formula & space group & case & method & remark & result \\
\hline
SiSSe & P-1 & substitutional As on the S site (As_S), 1 out of 12 & r2SCAN+rVV10 & - & calculated largest gap near EF 1.474 eV; calculated energy gap between occupied and unoccupied states 1.117 eV \\
Rh-In compound Rh5In6 & Immm & (0 0 1) surface plane, slab thickness = 20.3 Å & PBEsol & - & DOS near EF (about ±0.2 eV) 0.455 states/eV per atom \\
Ta-Fe-Al compound TaFe4Al3 & P4/mmm & - & PBEsol & - & cell volume per atom 12.1 Å^3/atom \\
RhCu2Al4 & Cmmm & - & rev-vdW-DF2 & - & DOS near EF (about ±0.4 eV) 0.236 states/eV per atom \\
CsInVCl6 (cesium indium vanadium chloride) & P312 & (11-20) surface plane, slab thickness = 13.0 Å & HSE06 & not the ground state & electron affinity χ 3.46 eV \\
Ta-Rh compound Ta5Rh & P4/mmm & substitutional Nb on the Ta site (Nb_Ta) (site 2 of 3), 1 out of 20 & AM05 & doubtful: it includes the strain energy of another functional's geometry & ΔE_sub 0.10 eV \\
AgNCO & R-3 & substitutional P on the N site (P_N), 1 out of 6 & HSE06 & - & calculated largest gap near EF 2.035 eV; calculated energy gap between occupied and unoccupied states 2.035 eV \\
Nb2VC2 (niobium vanadium carbide) & P4/mbm & - & LAK & - & cell volume per atom 11.4 Å^3/atom \\
Si4SOSe6 & Cm & - & r2SCAN & - & orientationally averaged effective hole mass (harmonic average) 1.992 mₑ \\
L12 CrPt3 & - & (3 1 1) surface plane, slab thickness = 3.5 Å & PBEsol & - & avg. NN distance rNN 2.567 Å; separation of the film's two opposite outermost atomic planes 2.211 Å; minimum nearest-neighbour distance 2.519 Å \\
Fe11Si (iron silicide) & Cmmm & (0 1 0) surface plane, slab thickness = 17.7 Å & PBEsol & - & E_surf 3.06 J/m2 \\
ScPd & Cmcm & (001) surface, 8.9 Å film & r2SCAN & - & E_surf 1.53 J/m2 \\
Ta2W3S5Se5 & Cm & neutral S vacancy (site 2 of 5), 30-atom cell, from the pure elements & PET-OMAD-S (machine-learned potential) & doubtful: it includes the strain energy of another functional's geometry & formation enthalpy 3.31 eV \\
Ti-Mo-Ni compound Ti3MoNi2 & P4/mmm & neutral Ti monovacancy (V_Ti) (next to 4 Mo, 4 Ni and 6 Ti), 24-atom host supercell & LDA & - & DOS near EF (about ±0.4 eV) 1.119 states/eV per atom \\
InBi2Se4 (indium bismuth selenide) & R-3m & - & rVV10 & - & cell volume per atom 29.1 Å^3/atom \\
Ta3Si5C8 & Pm & In substituting for Si (site 3 of 5), 1 in 10 & PBEsol & - & ΔE_sub 1.49 eV \\